crystal & symmetry & functional & theoretical density [g/cm3] & E$_{coh}$ [eV atom⁻¹] & density of states at the Fermi level [per eV per atom] \\
\hline
NaMg$_2$Nb$_3$WRu & P4/nmm & r2SCAN & 6.71 & 4.85 & 0.636 \\